At the MVS level, the (110) surface of MgAgBi (F-43m) (11.7 Å film) shows an electronic density of states near the Fermi level (within about 0.2 eV) of 0.098 states/eV per atom.
At the r²SCAN level, a Mn dopant on a Cu site (Mn_Cu) (site 2 of 2) in Ga3Cu3SiSe8 (P-4) (1 out of 6) shows a lattice constant a of 5.648 angstrom, a lattice parameter c of 10.76 angstrom, an average distance from the impurity site to the 4 nearest atoms of 2.495 angstrom and a ΔV/V (per-atom volumes) of 1.964 %.
According to GGA-PBEsol, S substituting for Br (next to 1 Ca and 2 Pb) in a sheet of Ca2PbBr6 (1 in 18) has a work function of 6.55 eV.
At the HSE level, Ga2In3As2Sb3 (100) (I-4m2) (d_slab = 4.4 Å) shows a conduction band minimum below the vacuum level of 3.97 eV.
According to HISS+SOC, a film with its surfaces parallel to the (101) planes of In4AuRh (approximately 7 Å thick, {111} in cubic notation, with gallium replacing the outermost indium) (remark: doubtful) has an electronic density of states near the Fermi level (within about 0.2 eV) of 0.505 states/eV per atom.
At the r²SCAN level, CuAuNi2 (P4mm) shows a total magnetic moment per atom of 0.33 μ_B/atom.
According to HSE12s, the (311) surface of Po (Pm-3m) (11.9 Å film) has a calculated electronic band gap of 0.00 eV. When bulk Po (Pm-3m) is measured, the band gap is 0 eV (metallic, no gap).
According to HSE, MgO3 (Aea2) has a lattice constant a of 5.368 angstrom, a unit-cell edge length b of 5.501 angstrom, a lattice parameter c of 5.076 angstrom, a crystallographic density D_x of 3.204 g/cc, an average nearest-neighbor distance ⟨d_NN⟩ of 1.597 angstrom and an average distance from Mg to its 12 nearest neighbors of 2.432 angstrom.
According to r²SCAN, VCrRbCl6 (11-20) (P312) (d_slab = 9.3 Å) has an average nearest-neighbor distance ⟨d_NN⟩ of 2.441 angstrom, a slab thickness between the outermost nuclei of 8.863 angstrom and a closest atom–atom distance of 2.262 angstrom.
At the HSE level, the (001) surface of W4AlSe8 (F-43m) (10.1 Å film) shows a work function of 4.69 eV.
At the GGA-PBEsol level, a Cu dopant on a Cr site (Cu_Cr) in CrMo3WC5 (Amm2) (1 out of 5) shows an energy of substitution of 3.70 eV.
According to PET-OMAD-S (machine-learned potential), neutral H in an interstitial position (H_i) in Al7Ag2La2Sr (C2/m) (36-site supercell, all Δμ = 0 relative to the elemental phases) has an E_f of -0.07 eV.
According to HSE, Co7MnIr4W4 (Cm) (well-separated dopants) has an electronic density of states near the Fermi level (within about 0.4 eV) of 0.337 states/eV per atom, a spin polarisation in the vicinity of the Fermi level of 32.93 %, a cell spin magnetic moment of 24.52 μ_B and a largest single-site spin moment (m_max) of 3.686 μ_B.
According to r²SCAN+D3(BJ), a Zr dopant on a Ta site (Zr_Ta) in 2H-tantalum diselenide (P63/mmc) (7.14% Zr substitution) has a lattice constant a of 3.464 angstrom, a lattice parameter c of 12.99 angstrom, an average distance from the impurity site to the 6 nearest atoms of 2.667 angstrom and a ΔV/V (per-atom volumes) of 1.086 %.
According to HSE12, a Sc dopant on an Y site (Sc_Y) (6-fold site) in CuY3O6 (P-1) (1 out of 9) has a calculated HOMO-LUMO gap of 2.860 eV.
According to GGA-PBEsol, SnNiPd (P21/m) has an electronic density of states near the Fermi level (within about 0.4 eV) of 0.435 states/eV per atom.
At the DFT-LDA level, UAs2 (P4/nmm) shows a total magnetic moment per atom of 0.42 μ_B/atom.
According to HSE06+D3(BJ), an As dopant on a Se site (As_Se) (site 4 of 5) in VMo3S3Se5 (P3m1) (1 out of 15) (remark: doubtful: it includes the strain energy of another functional's geometry) has an energy of substitution of 1.76 eV.
At the HSE level, Ga2CuAuLa (P4/nmm) shows a calculated electronic band gap of 0.00 eV.
At the HSE level, a Ca dopant on a Sr site (Ca_Sr) in orthorhombic strontium zirconate (Pnma) (1 out of 8) shows a calculated maximum gap around the Fermi energy of 5.371 eV and a calculated HOMO-LUMO gap of 5.371 eV.
At the GGA-PBEsol level, Ce substituting for W in W (Im-3m) (1 in 32) shows an electronic density of states near the Fermi level (within about 0.4 eV) of 0.515 states/eV per atom.
At the r²SCAN level, Zn2NiRh (110) (Fm-3m) (d_slab = 4.1 Å) shows a γ_surf of 1.74 J/m².
At the PET-OMat-S (machine-learned potential) level, Ga2AlAsSb2 (C222) shows a G_VRH of 31.05 GPa, an isotropic Young's modulus in the Voigt–Reuss–Hill (VRH) scheme of 77.09 GPa, a VRH Poisson's ratio of 0.241 and an empirical Vickers hardness estimate of 4.689 GPa.
According to HSEsol, Ni3V2 (100) (Cmcm) (d_slab = 19.0 Å) (remark: doubtful) has a work function of 4.21 eV.